With RPBE, we obtain for the (111) surface of TbCu4Cd [F-43m] (remark: on the Tb side of (111), C next to Tb, H to Cu and Tb) a barrier to splitting gaseous CH4 in RPBE of 1.12 eV, a transition-state energy for splitting CH4 in RPBE of 1.12 eV and an energy of CH4's fragments side by side in RPBE of 0.55 eV.

Calculations on the (10-10) surface of MnCoAs2 [P-3m1] with RPBE (remark: on (10−10), C next to Mn, H to Co and Mn) yield a barrier to splitting gaseous CH4 in RPBE of 1.57 eV, a transition-state energy for splitting CH4 in RPBE of 1.57 eV and an energy of CH4's fragments side by side in RPBE of 1.49 eV.

With RPBE, we obtain for the (001) surface of Pt19Ag6Au5B4 [Cm] (remark: on the PtAu2 side of (001), next to Pt) a barrier to splitting gaseous CH4 in RPBE of 1.37 eV, a transition-state energy for splitting CH4 in RPBE of 1.37 eV and an energy of CH4's fragments side by side in RPBE of 1.14 eV.

With RPBE, we obtain for the (110) face of Tl₂La₅ [C2/c] (remark: on (110), next to La) a barrier to splitting gaseous CH4 in RPBE of 0.90 eV, a transition-state energy for splitting CH4 in RPBE of 0.90 eV and an energy of CH4's fragments side by side in RPBE of -0.49 eV.

With RPBE, we obtain for the (010) face of HfGa₅ZnN₇ [Cm] (remark: on (010), C next to Hf, H to Hf and N) a barrier to splitting gaseous CH4 in RPBE of 0.66 eV, a barrier to splitting adsorbed CH4 in RPBE of 0.85 eV and a transition-state energy for splitting CH4 in RPBE of 0.66 eV.